Formula & Space group & Method & Remark & Magnetic moment [μ_B/atom] & lab value \\
\hline
ZrFeP & Pnma & r²SCAN & - & 0.33 & - \\
Y$_{3}$Sc$_{3}$NiTe$_{2}$ & P-62m, No. 189 & PBE & - & 0.06 & - \\
NaLuO$_{2}$ & I4$_{1}$/amd, No. 141 & r²SCAN & - & 0.00 & - \\
AlB3O6 & P21 & r2SCAN+rVV10 & - & 0.00 & - \\
KYO2 & R-3m & PBE & - & 0.00 & - \\
Mn$_{3}$GaN & R-3m, No. 166 & PBE & - & 0.00 & - \\
epsilon-FeSi & P213 & r²SCAN & the magnetic order is undecided & 0.00 & FeSi (phase not stated): saturation moment per atom 0.1 μB (5 K, disordered alloy, per Fe atom, magnetisation measurements) \\
HfNCl & P3m1 & r2SCAN+rVV10 & - & 0.00 & - \\
SrMn$_{4}$As$_{2}$Te$_{2}$ & I4/mmm, No. 139 & r2SCAN+rVV10 & - & 0.00 & - \\
KCr$_{2}$O$_{4}$ & P2$_{1}$/m, No. 11 & PBE & - & 0.71 & - \\
ScAl(OH)$_{6}$ & R3, No. 146 & r2SCAN+rVV10 & - & 0.00 & - \\
Mn2VO4 & P41 & r2SCAN+U & - & 0.00 & - \\
Sr$_{2}$InWO$_{6}$ & P2$_{1}$/c, No. 14 & r2SCAN+U & - & 0.10 & - \\
KGa$_{3}$ & I-4m2, No. 119 & PBE & - & 0.00 & - \\
Sr$_{2}$Be(CN)$_{2}$ & I4/mmm, No. 139 & r²SCAN & - & 0.00 & - \\
Th$_{2}$Si & I4/mcm, No. 140 & r²SCAN & - & 0.00 & - \\
UTaO$_{4}$ & R-3m, No. 166 & r2SCAN+U & the magnetic order is undecided & 0.50 & - \\
RbTlF$_{3}$ & Fm-3m, No. 225 & r²SCAN & - & 0.00 & - \\
Fe9Ge3O16 & C2 & r²SCAN & - & 1.00 & - \\
TlPbI$_{3}$ & Cmcm, No. 63 & HSEsol & - & 0.00 & - \\
MgTa2Co3Sb3 & P3m1 & PBE & - & 0.00 & - \\
LiBOF2 & C2221 & rev-vdW-DF2 & - & 0.00 & - \\
K2RhTe2 & Immm & r²SCAN & the magnetic order is undecided & 0.20 & - \\
V$_{3}$O$_{7}$ & P6$_{3}$/m, No. 176 & PBE+U & the magnetic order is undecided & 0.10 & - \\
Cs$_{2}$CuAlP$_{2}$ & P4$_{2}$/m, No. 84 & HSE06 & - & 0.00 & - \\
KMgAlWO6 & P312 & r2SCAN+rVV10 & - & 0.00 & - \\
Na$_{3}$Co$_{2}$O$_{4}$ & C2/c, No. 15 & r²SCAN & - & 0.00 & - \\
MnGaF3 & Cmcm & r2SCAN+U & - & 0.00 & - \\
NiVO$_{3}$ & Cmcm, No. 63 & r2SCAN+U & - & 0.00 & - \\
Ti$_{6}$Mn$_{7}$H$_{3}$ & R32, No. 155 & r²SCAN & the magnetic order is undecided & 0.00 & - \\
Sr$_{2}$Fe$_{3}$O$_{6}$Cl & P2$_{1}$, No. 4 & r²SCAN & the magnetic order is undecided & 0.00 & - \\
Cs$_{2}$SnI$_{2}$Cl$_{2}$ & I4/mmm, No. 139 & HSE06 & - & 0.00 & - \\